Simulation summary

crystal	space group	method	remark	energy of mixing ΔE_mix (reference states: LuOBiS₂ and LaOBiS₂, both in space group P4/nmm) [meV per atom]
LaLuO2Bi2S4	Imma	HSE06+D3(BJ)	doubtful: it includes the strain energy of another functional's geometry	6.614